crystal & symmetry & system & method & nitrogen–germanium bond distance in the defect center [angstrom] \\
\hline
monoclinic ZrO2 & P21/c & Ge on Zr's site next to N on O's site, charge -1, at a 4-fold site of O, C1 symmetry & HSE06 at r2SCAN's lattice & 1.850 \\